Simulation summary

hybrid DFT (HSE06) predicts that interstitial Fe in MgZnSe2 [P-4m2] (an ordered alloy) has a shortest Fe–Se bond length, q = +1 of 2.40 Å.